Within r²SCAN+rVV10, the Nd3Pt2(10-11) surface in No. 148 is found to have a surface energy per unit area of 1.11 J m⁻².

the Ni9O10(2-21) surface in No. 2 was studied in r²SCAN+U+rVV10, where its surface energy per unit area equals 1.37 J m⁻².

Within r²SCAN, the (001) surface of La2TlN in Cmcm is found to have a surface energy per unit area of 0.72 J m⁻².

the GaO5SrTa(100) surface in No. 15 was studied in r²SCAN, where its surface energy per unit area equals 1.08 J m⁻².